Computed values

formula, space group, case, theory, remark, result
GaZnIr2, "Fm-3m, cubic", -, PBEsol, -, DOS near EF (about ±0.2 eV) 0.241 states/eV per atom; mean carrier speed at the Fermi energy 9.715 10⁵ m/s; orientationally averaged unscreened plasma frequency 6.817 eV; direction-averaged ρλ 10.94 10⁻¹⁶ Ω m²
Ni2Pt5Co, "I4/mmm, tetragonal", -, r2SCAN, -, ρ_calc 17.22 g/cm3; avg. NN distance rNN 2.690 angstrom; a-axis length 5.429 angstrom; c 7.537 angstrom; avg. distance from Co to its 12 NNs 2.698 angstrom; avg. distance from Pt to its 12 NNs 2.698 angstrom
MoW2Ta3, "Cmm2, orthorhombic", -, PBEsol, -, longitudinal wave velocity of the polycrystalline aggregate 4.712 km/s; aggregate shear-wave velocity VS 2.329 km/s; Debye temperature ΘD from the average sound velocity 305.8 K
A15 Cr3Si, -, -1.2% biaxial strain in the (110) plane, HSE06, -, DOS near EF (about ±0.2 eV) 0.493 states/eV per atom; strain energy 5.715 meV per atom; mean in-plane stress (negative in compression) -7.139 GPa
Hf2PtNiGe2, P-4m2, -, optB88-vdW, -, volume 18 Å^3/atom
Cd7S4TeSe2, "Cm, monoclinic", -, SevenNet-l3i5 (machine-learned potential), -, formation energy per atom -0.6 eV/atom
InNiF6, R-3, -, N12, doubtful: it includes the strain energy of another functional's geometry, formation energy per atom -2.0 eV/atom
ordered In0.5Ga0.5P0.25Sb0.75, "P3m1, trigonal", "+1.6% uniaxial strain along [0001], other dimensions held", PET-OMAD-S (machine-learned potential), -, lowest q = 0 optical phonon frequency ν_opt (minus sign if imaginary) 28.43 cm^-1